According to r2SCAN+rVV10, PbOsBr6 [C2/c, No. 15] has a total magnetic moment per atom of 0.00 Bohr magnetons per atom.
According to HSE06 hybrid DFT, AcInBi2 [P4/mmm, No. 123] has a calculated band-gap energy of 0.00 eV.